Calculated properties

compound	symmetry	case	method	result
AsNb₄P₃	#6	selenium at the arsenic position (site 2 of 2), 1 in 4	r²SCAN+rVV10	substitution energy E_sub -0.30 eV
NbSSe₇W₃	#6	neutral selenium-site vacancy (site 2 of 7), 24-atom cell	rVV10	DOS near EF (about ±0.4 eV) 0.446 states/eV per atom